Simulation summary

crystal, space group, system, theory, remark, result
hexagonal silicon carbide, "P6₃mc, hexagonal", "C vacancy at the Si-type core of the Frank partial of vacancy character, 4H polytype, b = 1/4[0001], line direction ⟨11-20⟩, fault plane (0001), lowest-energy core found, one defect every 12.3 Å along the line", HSE06 on r²SCAN geometries, the same calculation in r2SCAN missed its lab check in Si; may include the metastable core's own relaxation, "defect–dislocation binding energy at midgap E_F, q = 0 at the core and q = +2 in the bulk, positive for attraction 2.73 eV; dislocation binding energy of the defect with charge +2, positive if attractive 1.80 eV; dislocation binding energy of the defect with charge +1, positive if attractive 2.47 eV; dislocation binding energy of the defect with charge 0, positive if attractive 2.94 eV"
Si, Fd-3m, "N on Si's site at the perfect 60° dislocation, Burgers vector 1/2⟨110⟩, line along ⟨110⟩, glide plane (111), core structure: glide set, with a 5/7 ring and its core atoms paired along the line, one defect per 15.4 Å of line", r²SCAN, this method missed its lab check; the clean dislocation would itself be charged, "dislocation binding energy of the defect with charge 0, positive if attractive 2.14 eV"
InP, F-43m, "Si on In's site at the In core of the Lomer edge dislocation, Burgers vector 1/2⟨110⟩, line along ⟨110⟩, glide plane (001), core structure: 5/7 ring, one defect per 16.7 Å of line", r²SCAN, "this method missed its lab check in Si; includes the potential of a charged line, which depends on the cell; the crystal between the cell's cores is strongly sheared", "segregation energy to the dislocation with E_F at VBM + 0.37 eV, sign chosen so that positive means attraction 1.44 eV; segregation energy to the dislocation with E_F at VBM + 0.61 eV, sign chosen so that positive means attraction 1.44 eV"
cubic gallium arsenide, "F-43m, cubic", "carbon on the gallium sublattice at the Ga core of an undissociated 60° perfect dislocation, Burgers vector 1/2⟨110⟩, line along ⟨110⟩, glide plane (111), core structure: glide set, with a 5/7 ring and a single period, one defect per 16.0 Å of line", dielectric-dependent r²SCAN hybrid on r²SCAN geometries, the same calculation in r2SCAN missed its lab check in Si, "defect–dislocation binding energy at midgap E_F, q = 0 at the core and q = +1 in the bulk, positive for attraction 2.01 eV"